When [Mo(H2O)6]³⁺(aq) + C2H3O2⁻(aq) ⇌ [Mo(C2H3O2)(H2O)5]²⁺(aq) + H2O (ligand, in any protonation state: acetate) is calculated with PBE0-D3(BJ)/SMD//B3LYP-D4 with 12 explicit outer waters (remark: the same calculation in ωB97M-V/SMD missed its lab check; the method's mean absolute error on like measurements is 3.3 log units), the log K for binding at 25 °C is 8.1.
We ran harmonic transition-state theory on RPBE//rev-vdW-DF2 on the reaction CH3NH2* → CH3* + NH2* on Al/Cu-terminated θ-CuAl2(101) and found that its log10(kf/s⁻¹) at 200 °C is -5.7, its log10(kf/s⁻¹) at 300 °C is -2.5, its log10(kf/s⁻¹) at 400 °C is -0.2, its log10 of the site-normalized backward rate constant in s⁻¹ at unit coverages, 300 °C is -9.0 and its common logarithm of the reaction probability per molecule striking the surface from the gas at 300 °C is -14.6.
We ran HSEsol on a complex of hydrogen in an interstitial position and a scandium atom occupying a hafnium lattice site in monoclinic hafnium(IV) oxide (lowest-energy configuration for each charge state) (remark: not checked against measurements) and found that its lowest principal value of the force dipole tensor at defect charge q = 0 (positive when it dilates the crystal) is -2.2 eV, its intermediate eigenvalue of the elastic dipole tensor in charge state 0 (positive for lattice expansion) is -0.6 eV and its largest eigenvalue of the defect force-dipole tensor at charge 0 (positive when the defect expands the lattice) is 2.6 eV.
We ran r2SCAN+rVV10 on a CuGaP2S6 monolayer isostructural with monolayer CuInP2S6 (polar-start relaxation, P pointing up) (remark: not checked against measurements; another form is lower than the polar one) and found that its vertical distance between the topmost and bottommost atoms is 3.25 Å, its out-of-plane polarization P_2D (positive upward) is 4.18 pC/m and its electrostatic potential difference (top vacuum minus bottom vacuum) is 0.472 V.
When a surface Al atom (bonded to 3 O, and to N of the adsorbate; 0.2 Å below the adsorbate-free surface's top heavy atom) beside intact adsorbed HNMe2 on bare a-Al2O3 (adsorbate coverage of 0.90 per nm²) is calculated with HSE06 ΔSCF on r2SCAN+rVV10 geometries (remark: one small patch, and a learned potential made the glass; its calibration, in a metal, may not carry over), the EB(Al 2p3/2) (adsorbate-free surface E_vac = 0, calibrated to one experimental line) is 79.11 eV.
We ran DFT-PBEsol on orthorhombic antipolar HfO2 (space group No. 61, Pbca) containing magnesium on 6.25% of its cation sites and charge-balancing oxygen vacancies on 3.12% of its O sites (polar-phase (111) in-plane lattice, ε∥ = -2%, this phase in its lowest-energy epitaxial orientation, single quasirandom Hf30Mg2O62 supercell) (remark: not checked against measurements) and found that its smallest of the three pseudocubic lattice parameters is 4.974 Å, its intermediate pseudo-cubic cell parameter is 5.040 Å and its length of the longest pseudocubic cell edge is 5.156 Å.
When the band of the symmetric N-C stretch of CH3 bonded to N (mixed with the Si-O stretch of OH bonded to Si; Si-N stretch of N bonded to two C and Si; the lower in wavenumber of 2 such; one mode per cell) at the reacting site after the step O-H* + SiMe2(NMe2)2 → O-SiMe(NMe2)2* + CH4 on amorphous SiO2 slab bearing 4.1 OH per square nanometer of surface (in-plane cell area of 1.5 nm²) is calculated with r2SCAN+rVV10 (remark: one small patch, and a learned potential made the glass; the product may have lower forms), the avg. bond length (stretching bonds) is 1.471 Å, the Cartesian spring constant between the bonded atoms along the internuclear axis is 18.5 eV/Å² and the relative contribution of the named vibration to the band is 25 %.
We ran rev-vdW-DF2 on an ordered monolayer of the phosphonic acid C12H11O3P (R-PO(OH)2 → RPO3H* + ½ H2, R = biphenyl-4-yl) on bare Co(0001) (remark: not checked against measurements; a small difference, which magnifies errors) and found that its ΔE_rxn per additional molecule for a coverage change from 3.17 to 3.81 nm⁻² (exothermic if negative) is -1.8 eV and its ΔE_rxn per additional molecule for a coverage change from 3.81 to 4.76 nm⁻² (exothermic if negative) is -1.9 eV.